Computed values

1. magnesium nickel titanium nitride Mg3NiTi4N8 in P-4m2: DFT-r2SCAN largest atomic magnetic moment 1.36 μB, saturation magnetisation μ_0M_s 0.00 T, min(E_non-FM) − EFM -238 meV per magnetic atom
2. SrLuMgGa2Se6F in P312: r²SCAN+rVV10 mass density 4.98 g/cm³, energy relative to competing phases 154 meV atom⁻¹, cohesive energy of the solid 4.24 eV atom⁻¹
3. TaGa3 in P6/mmm: DFT-r2SCAN mass density 10.19 g/cm³, cohesive energy of the solid 4.22 eV atom⁻¹, total density of states (TDOS) at EF 0.336 per eV per atom
4. Al2Te2Se in Cc: DFT-HSE06 theoretical E_gap 2.9 eV
5. Fe-Ni-Al compound Fe2Ni3Al in Cmcm, interstitial H atom: DFT-r2SCAN binding energy Eb of one inserted H atom -0.19 eV, ΔV on adding one H atom 1.0 Å3, total magnetic moment of the cell with one extra H atom relative to the pristine cell -1.02 μB, decrease in total magnetic moment on adding one H atom 1.02 μB
6. Zr36Ni11N12Po in Pmm2, compare: mixture: DFT (LDA) LDA equilibrium volume 15.60 Å³/atom, LDA-calculated formation enthalpy ΔHf at 0 K -1.112 eV atom⁻¹
7. lithium magnesium hafnium boride LiMgHf2B6 in R3m: DFT-r2SCAN mass density 6.84 g/cm³, energy relative to competing phases 38 meV atom⁻¹, cohesive energy of the solid 6.00 eV atom⁻¹, total density of states (TDOS) at EF 0.16 per eV per atom
8. nickel indium nitride Ni4In2N in I4_1/amd: DFT-r2SCAN shear modulus μ 48 GPa, Young's modulus 131 GPa
9. Nb-Cu-Tl compound Nb3Cu2Tl2 in I4/mmm: DFT-r2SCAN magnetic moment per atom 0.0 μ_B/atom
10. nickel palladium antimonide NiPdSb2 in P-3m1, (01-11) face, no spin: r²SCAN+rVV10 γ_surf 1.1 J m⁻²
11. copper gallium selenide Cu7Ga8Se16 in P-4, (100) face: DFT-r2SCAN (remark: on the first side of (100), with the saddle 0.12 eV below the gas) r2SCAN H2O(g) dissociative chemisorption barrier 0.00 eV
12. Rb2Ni9In11 in R-3m: r²SCAN+rVV10 surface energy weighted by Wulff facet area fractions 0.34 J m⁻², area fraction of the dominant facet family in the Wulff shape 80 %, particle flatness (Wulff model) 7.43, degree of elongation of the equilibrium particle shape 1, ECS sphericity 0.51, E_form (5 nm NP) -0.106 eV atom⁻¹
13. Ti-Ga compound Ti3Ga in I4/mmm: DFT-r2SCAN mass density 5.41 g/cm³, energy relative to competing phases 5 meV atom⁻¹, total density of states (TDOS) at EF 0.68 per eV per atom
14. silver gallium telluride AgGa5Te8 in P-42m: HSE06+D3 heat of formation -0.4 eV atom⁻¹
15. Pd3AuS4 in P2/m: DFT-r2SCAN mass density 6.82 g/cm³, energy relative to competing phases 29 meV atom⁻¹, cohesive energy of the solid 3.80 eV atom⁻¹, total density of states (TDOS) at EF 0.31 per eV per atom
16. RhAl2 in I4/mmm, (110) surface: DFT-PBEsol work function Φ 4.6 eV